HfZrO4 (space group P-4m2)
functional: GGA-PBE
energy of formation: -3.5 eV/atom

ordered PbSe0.5S0.5, isolated sheet
functional: r²SCAN
remark: doubtful: it includes the strain energy of another functional's geometry
energy of formation: -0.6 eV/atom

rhombohedral ruthenium cobalt nickel silicide RuCo2NiSi4 (space group R-3m, rhombohedral)
functional: BLYP
remark: doubtful: it includes the strain energy of another functional's geometry
energy of formation: -0.1 eV/atom

orthorhombic magnesium aluminate (MgAl2O4) (space group Imma, orthorhombic)
functional: DFT-LDA
remark: doubtful: it includes the strain energy of another functional's geometry
energy of formation: -3.4 eV/atom
experiment: MgAl2O4 (Fd-3m): formation enthalpy = -2310.4 kJ/mol (298 K)

rhombohedral calcium zinc copper oxide Ca8ZnCuO10 (space group R-3m, rhombohedral)
functional: GGA-PBE
energy of formation: -2.5 eV/atom

Sc5AlN6 (space group C2/m)
functional: GGA-PBEsol
energy of formation: -1.9 eV/atom

Al4N3P (space group P-6m2)
functional: DFT-LDA
remark: doubtful: it includes the strain energy of another functional's geometry
energy of formation: -0.2 eV/atom

VW (space group I41/amd)
functional: r²SCAN
remark: doubtful: it includes the strain energy of another functional's geometry
energy of formation: -0.1 eV/atom

triclinic manganese iron copper oxide Mn3FeCu3O8 (space group P-1, triclinic)
functional: PBE+U
energy of formation: -1.5 eV/atom

hexagonal Au2PdSn intermetallic (space group P-6m2, hexagonal)
functional: GGA-PBE
energy of formation: 0.1 eV/atom

rhombohedral cesium manganese nickel fluoride Cs3Mn2NiF9 (space group R-3m, rhombohedral)
functional: PBE+U
energy of formation: -2.9 eV/atom

NaCu4Sb2 (space group R-3m)
functional: PET-OMAD-S (machine-learned potential)
energy of formation: -0.1 eV/atom

orthorhombic gold(III) selenide (Au2Se3) (space group Fdd2, orthorhombic)
functional: GGA-PBE
remark: doubtful: it includes the strain energy of another functional's geometry
energy of formation: 0.0 eV/atom

hexagonal Mg4PCl5 (space group P-62m, hexagonal)
functional: GGA-PBE
energy of formation: -1.5 eV/atom

Ta2NbTiSi4 (space group Pmm2)
functional: PET-OMAD-S (machine-learned potential)
energy of formation: -0.4 eV/atom

hexagonal Na2LiSbO4 (space group P-6m2, hexagonal)
functional: SevenNet-l3i5 (machine-learned potential)
energy of formation: -1.3 eV/atom